Computed values

[Boltzmann equation in r²SCAN+rVV10] Ag2ZnGeTe4 [I-4]: off-diagonal share of the phonon thermal conductivity at 300 K (r2SCAN including dispersion interactions) = 7.00 %, r2SCAN Boltzmann-transport lattice thermal conductivity anisotropy (highest/lowest direction) at 300 K = 1.06, worst-direction phonon thermal conductivity kph at 300 K (Boltzmann transport, r2SCAN) = 1.18 W m⁻¹ K⁻¹, r2SCAN+vdW average phonon linewidth-to-frequency ratio at 300 K = 4.0 %, lattice thermal conductivity (κxx + κyy + κzz)/3 at 300 K (r2SCAN, BTE) = 1.23 W m⁻¹ K⁻¹
[Boltzmann equation in r²SCAN+rVV10] K5InSe4 [P21/c]: off-diagonal share of the phonon thermal conductivity at 300 K (r2SCAN including dispersion interactions) = 53 %, r2SCAN Boltzmann-transport lattice thermal conductivity anisotropy (highest/lowest direction) at 300 K = 1.13, worst-direction phonon thermal conductivity kph at 300 K (Boltzmann transport, r2SCAN) = 0.40 W m⁻¹ K⁻¹, r2SCAN+vdW average phonon linewidth-to-frequency ratio at 300 K = 6.5 %, lattice thermal conductivity (κxx + κyy + κzz)/3 at 300 K (r2SCAN, BTE) = 0.43 W m⁻¹ K⁻¹
[Boltzmann equation in r²SCAN+rVV10] Mg2HgZn2Se5 [I-4m2]: off-diagonal share of the phonon thermal conductivity at 300 K (r2SCAN including dispersion interactions) = 4.00 %, r2SCAN Boltzmann-transport lattice thermal conductivity anisotropy (highest/lowest direction) at 300 K = 3.38, worst-direction phonon thermal conductivity kph at 300 K (Boltzmann transport, r2SCAN) = 0.96 W m⁻¹ K⁻¹, r2SCAN+vdW average phonon linewidth-to-frequency ratio at 300 K = 2.8 %, lattice thermal conductivity (κxx + κyy + κzz)/3 at 300 K (r2SCAN, BTE) = 2.47 W m⁻¹ K⁻¹
[Boltzmann equation in r²SCAN+rVV10] Ag2Ti2VO6(PO4) [Pna21]: off-diagonal share of the phonon thermal conductivity at 300 K (r2SCAN including dispersion interactions) = 77 %, r2SCAN Boltzmann-transport lattice thermal conductivity anisotropy (highest/lowest direction) at 300 K = 1.14, worst-direction phonon thermal conductivity kph at 300 K (Boltzmann transport, r2SCAN) = 0.85 W m⁻¹ K⁻¹, r2SCAN+vdW average phonon linewidth-to-frequency ratio at 300 K = 6.9 %, lattice thermal conductivity (κxx + κyy + κzz)/3 at 300 K (r2SCAN, BTE) = 0.92 W m⁻¹ K⁻¹
[Boltzmann equation in r²SCAN+rVV10] MgCd5As4 [Pmmn]: off-diagonal share of the phonon thermal conductivity at 300 K (r2SCAN including dispersion interactions) = 42 %, r2SCAN+vdW average phonon linewidth-to-frequency ratio at 300 K = 6.4 %
[Boltzmann equation in r²SCAN+rVV10] In3AsSe3 [Cm]: off-diagonal share of the phonon thermal conductivity at 300 K (r2SCAN including dispersion interactions) = 3.00 %, r2SCAN Boltzmann-transport lattice thermal conductivity anisotropy (highest/lowest direction) at 300 K = 2.35, worst-direction phonon thermal conductivity kph at 300 K (Boltzmann transport, r2SCAN) = 1.47 W m⁻¹ K⁻¹, r2SCAN+vdW average phonon linewidth-to-frequency ratio at 300 K = 1.9 %, lattice thermal conductivity (κxx + κyy + κzz)/3 at 300 K (r2SCAN, BTE) = 2.32 W m⁻¹ K⁻¹
[Boltzmann equation in r²SCAN+rVV10] Sr4Dy4AgCu2AuTe6Se6 [Pm]: off-diagonal share of the phonon thermal conductivity at 300 K (r2SCAN including dispersion interactions) = 30 %, r2SCAN Boltzmann-transport lattice thermal conductivity anisotropy (highest/lowest direction) at 300 K = 2.40, worst-direction phonon thermal conductivity kph at 300 K (Boltzmann transport, r2SCAN) = 0.41 W m⁻¹ K⁻¹, r2SCAN+vdW average phonon linewidth-to-frequency ratio at 300 K = 4.7 %, lattice thermal conductivity (κxx + κyy + κzz)/3 at 300 K (r2SCAN, BTE) = 0.70 W m⁻¹ K⁻¹
[Boltzmann equation in r²SCAN+rVV10] Cs2Cd3Te4 [P2/c]: off-diagonal share of the phonon thermal conductivity at 300 K (r2SCAN including dispersion interactions) = 20 %, r2SCAN Boltzmann-transport lattice thermal conductivity anisotropy (highest/lowest direction) at 300 K = 1.40, worst-direction phonon thermal conductivity kph at 300 K (Boltzmann transport, r2SCAN) = 0.43 W m⁻¹ K⁻¹, r2SCAN+vdW average phonon linewidth-to-frequency ratio at 300 K = 3.7 %, lattice thermal conductivity (κxx + κyy + κzz)/3 at 300 K (r2SCAN, BTE) = 0.51 W m⁻¹ K⁻¹
[Boltzmann equation in r²SCAN+rVV10] Cs2NiSe16 [P42/nbc]: off-diagonal share of the phonon thermal conductivity at 300 K (r2SCAN including dispersion interactions) = 66 %, r2SCAN Boltzmann-transport lattice thermal conductivity anisotropy (highest/lowest direction) at 300 K = 1.64, worst-direction phonon thermal conductivity kph at 300 K (Boltzmann transport, r2SCAN) = 0.18 W m⁻¹ K⁻¹, r2SCAN+vdW average phonon linewidth-to-frequency ratio at 300 K = 6.8 %, lattice thermal conductivity (κxx + κyy + κzz)/3 at 300 K (r2SCAN, BTE) = 0.26 W m⁻¹ K⁻¹